{"compound": "[Mo(OH)3(H2O)3](aq)", "system": "octahedral, quartet", "method": "B3LYP-D4/C-PCM with no outer waters", "Mo–O(hydroxo) bond length [angstrom]": 2.047, "bond length R(Mo–OH₂) [angstrom]": 2.261}